Ni2Sc3Y (#26) / DFT-r2SCAN / ratio of absorption cross-section to particle volume for a small sphere suspended in water at wavelengths of 400 to 700 nm 17 μm²/μm³ / ratio of absorption cross-section to particle volume for a small sphere suspended in water at wavelengths of 700 to 1350 nm 6.2 μm²/μm³
Zn4Cu4Sr (#87) / DFT-r2SCAN / ratio of absorption cross-section to particle volume for a small sphere suspended in water at wavelengths of 400 to 700 nm 30 μm²/μm³ / ratio of absorption cross-section to particle volume for a small sphere suspended in water at wavelengths of 700 to 1350 nm 3.1 μm²/μm³
CoNi2 (I41/amd) / DFT-r2SCAN / ratio of absorption cross-section to particle volume for a small sphere suspended in water at wavelengths of 400 to 700 nm 12 μm²/μm³ / ratio of absorption cross-section to particle volume for a small sphere suspended in water at wavelengths of 700 to 1350 nm 3.5 μm²/μm³
TaTiCu6S8 (#115) / DFT-r2SCAN / ratio of absorption cross-section to particle volume for a small sphere suspended in water at wavelengths of 400 to 700 nm 2.5 μm²/μm³ / ratio of absorption cross-section to particle volume for a small sphere suspended in water at wavelengths of 700 to 1350 nm 1.5 μm²/μm³
AlPtBa (#129) / r2SCAN+rVV10 / ratio of absorption cross-section to particle volume for a small sphere suspended in water at wavelengths of 400 to 700 nm 27 μm²/μm³ / ratio of absorption cross-section to particle volume for a small sphere suspended in water at wavelengths of 700 to 1350 nm 4.7 μm²/μm³
Pt6NbSc (#123) / DFT-r2SCAN / ratio of absorption cross-section to particle volume for a small sphere suspended in water at wavelengths of 400 to 700 nm 6.7 μm²/μm³ / ratio of absorption cross-section to particle volume for a small sphere suspended in water at wavelengths of 700 to 1350 nm 2.3 μm²/μm³
TiAsTe4 (#12) / r2SCAN+rVV10 / ratio of absorption cross-section to particle volume for a small sphere suspended in water at wavelengths of 400 to 700 nm 12 μm²/μm³ / ratio of absorption cross-section to particle volume for a small sphere suspended in water at wavelengths of 700 to 1350 nm 5.3 μm²/μm³
AlPtPdZr (#216) / DFT-r2SCAN / ratio of absorption cross-section to particle volume for a small sphere suspended in water at wavelengths of 400 to 700 nm 18 μm²/μm³ / ratio of absorption cross-section to particle volume for a small sphere suspended in water at wavelengths of 700 to 1350 nm 8.1 μm²/μm³